According to HSE06, half-Heusler GaLiSi has a calculated E$_{gap}$ of 0.5 eV. At the PBE level, MnReB$_4$ (space group P-6m2) shows a magnetization M of 0.0 μB per atom.